Computed values

Calculations on monoclinic Sc2YN3 in P2/m with SCAN (remark: doubtful: it includes the strain energy of another functional's geometry) yield a formation energy from the elements of -2.1 eV atom⁻¹.

With AM05, we obtain for rhombohedral WTa2HfC4 in R3m (remark: doubtful: it includes the strain energy of another functional's geometry) a formation energy from the elements of -0.6 eV atom⁻¹.

With GGA-PBE, we obtain for Li4SrSe2I2 in P4/mmm (remark: doubtful: it includes the strain energy of another functional's geometry) a formation energy from the elements of -1.4 eV atom⁻¹.

Calculations on orthorhombic Zn2HgSSe2 in Imm2 with GGA-PBE yield a formation energy from the elements of -0.5 eV atom⁻¹.

Calculations on TiSiC2 in R3m with MACE-MPA-0 (machine-learned potential) yield a formation energy from the elements of -0.1 eV atom⁻¹.

With r²SCAN, we obtain for monoclinic AlIn3Sc3N7 in Cm a formation energy from the elements of -1.1 eV atom⁻¹.

With PET-OMat-S+D3(BJ) (machine-learned potential), we obtain for trigonal In2SeS in P3m1 (33% unlike-species pairs, P3m1 ordering) a formation energy from the elements of -0.5 eV atom⁻¹.

In experiments on MgO (Fm-3m), the formation enthalpy is -601.7 kJ/mol, or -3.1181 eV/atom (298.15 K, coarse-grained). Calculations on MgO with GGA-PBE yield a formation energy from the elements of -2.7 eV atom⁻¹.

Calculations on Ge7Sn in P3m1 with PET-OMat-S (machine-learned potential) yield a formation energy from the elements of 0.0 eV atom⁻¹.

With DFT-LDA, we obtain for hexagonal TaZr2C in P63/mmc (remark: doubtful: it includes the strain energy of another functional's geometry) a formation energy from the elements of -0.3 eV atom⁻¹.

Calculations on rhombohedral Al4InP5 in R3m with GGA-PBE yield a formation energy from the elements of -0.5 eV atom⁻¹.

With AM05, we obtain for monoclinic ScGa5N6 in Cm (remark: doubtful: it includes the strain energy of another functional's geometry) a formation energy from the elements of -0.7 eV atom⁻¹.